Formula, Space group, Theory, Bulk modulus [GPa]
Sc5Hf5Ge6, Amm2, DFT-r2SCAN, 115
KCuTiTe3, Cmcm, r2SCAN+rVV10, 32
AgCr7N16, Amm2, DFT-r2SCAN, 160
Sb2TeS2, R3m, r2SCAN+rVV10, 37
La3As2Se, Immm, DFT-r2SCAN, 71
In2Sn3S7, P21/m, DFT-r2SCAN, 39
LaY3Mn4Si4, P4mm, DFT-r2SCAN, 79
HfMnPt6, Fm-3m, DFT-r2SCAN, 235